Simulation summary

Compound & Symmetry & Case & Functional & Remark & Substitutional energy [eV] \\
\hline
Mo$_3$Nb & P4/mmm, No. 123 & $\mathrm{Hf_{Nb}}$ defect, 1 in 8 & TM & doubtful: it includes the strain energy of another functional's geometry & 0.17 \\
Al$_2$CuPtTi$_2$ & P$\bar{6}$m2, No. 187 & $\mathrm{Mn_{Ti}}$ defect, 1 in 16 & MACE-MPA-0 (machine-learned potential) & - & 0.54 \\